Computed values

compound & space group & system & functional & remark & formation energy [eV] \\
\hline
Ti2CN & Pmmn & neutral C_N, 32-atom cell, from the pure elements & GGA-PBEsol & - & 2.1 \\
Zr3TiC4 & Pm-3m & neutral V_C (next to 6 Zr), 32-atom cell, from the pure elements & DFT-LDA & doubtful: it includes the strain energy of another functional's geometry & 1.3 \\
spinel CdCr2Se4 & Fd-3m & neutral Cd-on-Cr antisite, 28-atom cell, from the pure elements & revTPSS & doubtful: it includes the strain energy of another functional's geometry & 1.2 \\
SiC3 & R3m & neutral C vacancy (next to 4 C), under -0.75% of biaxial strain in the (0001) plane ({111} on the underlying cubic axes), 28-atom cell, Si-rich & WC & doubtful: it includes the strain energy of another functional's geometry & 4.7 \\
B1 PbTe & - & neutral Pb_i, 32-atom cell, Te-rich & GGA-PBE & - & 3.1 \\
ZrTa7C8 & I4/mmm & neutral Ta vacancy (site 2 of 3), 32-atom cell, from the pure elements & GGA-PBEsol & - & 4.6 \\
ScSi2NbO8 & I-4m2 & neutral Si vacancy (site 2 of 2), 36-atom cell, from the pure elements & GGA-PBEsol & - & 11.4 \\
ZrCo2 & Fd-3m & neutral V_Co, 24-atom cell, Zr-rich & GGA-PBEsol & - & 2.0 \\
HfZr2TiO8 & P-42m & neutral Ti_Zr, 24-atom cell, from the pure elements & MACE-MPA-0 (machine-learned potential) & - & 1.7 \\
MoSiC2 & P-4m2 & neutral F interstitial, under +1% of biaxial strain in the (001) plane (on the ordered crystal's own axes), 32-atom cell, from the pure elements & GGA-PBE & - & 0.1 \\
Sc5InN6 & P2/m & neutral In_Sc (site 3 of 3), 24-atom cell, from the pure elements & GGA-PBE & - & 4.6 \\
BaSrNb2O6 & P4/mmm & neutral H interstitial, 30-atom cell, from the pure elements & SevenNet-0 (machine-learned potential) & - & 1.0 \\
Ge3N4 & I-43d & neutral Ge_i, 28-atom cell, N-rich & GGA-PBE & doubtful: it includes the strain energy of another functional's geometry & 8.0 \\
Mg3CdZn2O6 & P3m1 & neutral Zn_Mg (site 2 of 3), 36-atom cell, from the pure elements & GGA-PBE & - & 2.5 \\
GeSi2N4 & Cc & neutral Ge_Si (site 1 of 2), 28-atom cell, from the pure elements & DFT-LDA & doubtful: it includes the strain energy of another functional's geometry & 2.4 \\
NbW2Mo2 & I4mm & neutral V_Nb, 25-atom cell, from the pure elements & MACE-MPA-0 (machine-learned potential) & - & 4.1 \\